crystal & space group & system & experiment & method & remark & valence band maximum below the vacuum level [eV] \\
\hline
clinopyroxene SrCoGe2O6(1 1 0) slab & - & O-terminated, with CoO beneath, from the bulk band edges & - & HSE06 & - & 7.02 \\
trigonal La2O2Se(01-11) slab & P-3m1 & O-terminated, with La beneath, from the bulk band edges & - & r2SCAN & - & 4.92 \\
orthorhombic gallium aluminum oxide GaAlO3(0 1 0) slab & Pna21 & terminated by 2 O, with Ga beneath, from the bulk band edges & - & HSE06 & - & 9.11 \\
trigonal strontium cadmium arsenide SrCd2As2(10-11) slab & P-3m1 & Cd-terminated, with As beneath, from the bulk band edges & - & r²SCAN+rVV10 & - & 3.93 \\
orthorhombic BaSrMgAsP(1 0 0) slab & Cmc21 & BaSrMgAsP-terminated, with BaSrMgAsP beneath, from the bulk band edges & - & HSE06 & - & 3.95 \\
orthorhombic potassium bismuth copper sulfide KBi2CuS4(1 0 0) slab & Cmc21 & KBi2CuS4-terminated, with KBi2CuS4 beneath, from the bulk band edges & - & HSE06 & - & 5.07 \\
rhombohedral magnesium scandium niobium oxide Mg2ScNbO6(11-20) slab & R3 & O-terminated, with O and O beneath, from the bulk band edges & - & HSE06 & - & 8.10 \\
tetragonal copper indium telluride CuInTe2(1 0 1) slab & I-42d & Te-terminated, with In beneath, from the bulk band edges & - & HSE06 & - & 5.18 \\
rhombohedral Cu3VTeS3(0001) slab & R3m & terminated by 3 Cu, with 3 S beneath, from the bulk band edges & - & HSE06 & - & 6.22 \\
monoclinic WP3O9(1 0 -1) slab & Cc & O-terminated, with O, O and W beneath, from the bulk band edges & - & HSE06 & - & 7.50 \\
orthorhombic cesium copper bromide CsCuBr3(0 1 1) slab & C2221 & Br-terminated, with Cu (out of CuBr), a half-occupied layer of Br, Br (out of CuBr) and Br beneath, from the bulk band edges & - & r²SCAN+rVV10 & - & 6.59 \\
rhombohedral Sr6YGa(BO3)6(3-2-12) slab & R-3 & O-terminated, with O and 2 O beneath, from the bulk band edges & - & r2SCAN & - & 6.29 \\
AsO2 & Pnma & (101) surface, ending in As over 2 O, from the bulk band edges & - & r²SCAN+rVV10 & - & 7.89 \\
trigonal barium hafnium vanadium oxide BaHfV2O8(0001) slab & P-3m1 & terminated by a half-occupied layer of Ba, with O beneath, from the bulk band edges & - & HSE06 & - & 6.58 \\
orthorhombic strontium copper sulfide SrCu4S3(0 1 0) slab & Cmcm & Sr-terminated, with 2 S beneath, from the bulk band edges & - & r2SCAN & - & 3.27 \\
monoclinic Sb2O5(2 0 -1) slab & C2/c & terminated by O (out of 3 O), with a half-occupied layer of Sb, O, 2 O (out of 3 O) and O beneath, from the bulk band edges & - & r2SCAN & The electron affinity lies outside the usual range, so it may be wrong & 10.48 \\
NaCl-type GaN(1 0 0) slab & - & GaN-terminated, with GaN beneath, from the bulk band edges & GaN (P63mc): ionisation energy 7.5 eV (p-type; sum of electron affinity and band gap) & HSE06 & - & 5.17 \\
tetragonal barium lanthanum cobalt sulfide BaLa2CoS5(0 0 1) slab & I4/mcm & terminated by a half-occupied layer of S, with BaCo beneath, from the bulk band edges & - & r2SCAN & - & 6.03 \\
Cs2NaC6N9 & P63/m & (21-30) surface, ending in 0.5 N (out of 2 N) over C, N (out of CN2), 0.5 N (out of NaN), C, N (out of CN2), Cs, half a plane of N and C, from the bulk band edges & - & r2SCAN & - & 6.47 \\
Zn2TeSe & P-4m2 & (001) surface, ending in half a plane of Zn over Te, from the bulk band edges & - & r²SCAN+rVV10 & - & 5.21 \\
Cs2HfF6 & P-3m1 & (0001) surface, ending in Cs over 3 F, from the bulk band edges & - & r2SCAN & - & 8.28 \\
β-Sr2CrO4(1 0 0) slab & - & terminated by O (out of SrO), with Sr, SrO2, Cr, O, O, Cr, SrO2, O, Sr, SrO, SrO, O, Cr, O, O and CrO beneath, from the bulk band edges & - & HSE06 & - & 4.07 \\
trigonal SrIrTeO6(10-11) slab & P312 & terminated by 2 O, with Ir beneath, from the bulk band edges & - & HSE06 & - & 6.13 \\
hexagonal cesium nickel bromide CsNiBr3(11-20) slab & P63/mmc & Br-terminated, with CsNiBr beneath, from the bulk band edges & - & HSE06 & - & 7.13 \\